formula	space group	case	functional	remark	result
Sr3Zn2Sn2	C2/m, no. 12	Y-for-Sr substitution (Y(Sr)) (12-fold site), substituted fraction x = 1/15	DFT-PBEsol	-	density of states within about 0.4 eV of the Fermi level 0.512 states/eV per atom
BaPb3Ca4Te8	I4/mmm, no. 139	-	DFT (r2SCAN)	-	energy of formation -1.39 eV per atom
Sc5Se4S	I4/m	(110) surface, 12.0 Å film	WC	-	density of states within about 0.2 eV of the Fermi level 0.509 states/eV per atom
cinnabar (HgS)	-	vanadium-for-Hg substitution, substituted fraction x = 1/12	r2SCAN+rVV10	-	net spin moment of the cell 3 μB; largest spin moment on one atom 2.477 μB
ZrInSb2	Amm2	Ti substituting for Zr, 1 in 6	r2SCAN+rVV10	-	density of states within about 0.4 eV of the Fermi level 0.343 states/eV per atom
Sr2CuNi3P4	P-4m2, no. 115	-	hybrid DFT (HSE06)	-	density of states within about 0.4 eV of the Fermi level 0.343 states/eV per atom
Cd5SSeTe3	R3m, no. 160	-	PET-OMat-S (machine-learned potential)	without LO-TO splitting	top optical phonon 253 cm⁻¹
Y2BiTe	R-3m, no. 166	Se-for-Te substitution (Se(Te)), substituted fraction x = 1/7	DFT-PBEsol	-	substitution energy -0.71 eV